Computed values

| Crystal | Case | Functional | Vertical offset of H above the highest atoms of the clean substrate [Å] | Shortest d(H–Cu) [Å] | net charge on hydrogen (Bader partitioning) [e] |
|---|---|---|---|---|---|
| H absorbed interstitially just under the (110) surface of Cu | 1.8 H nm⁻², minimum-energy subsurface site no deeper than 2.15 Å | rev-vdW-DF2 | -2.42 | 1.84 | -0.22 |